Calculated properties

Calculations on AlTiCS2 (Cmcm) with PBEsol yield a cell volume per atom of 19.6 Å^3/atom.
Calculations on Cs2Ba3Ag3Au15 (R3m) with r2SCAN+rVV10 yield a cell volume per atom of 24.6 Å^3/atom.